Computed values

Pr(0001)/Cu3Al(001) | r2SCAN+rVV10 | interface separation energy 2.55 J/m² | shortest nearest-neighbour distance across the interface 2.73 Å | work function difference (Pr minus Cu3Al) -1.50 eV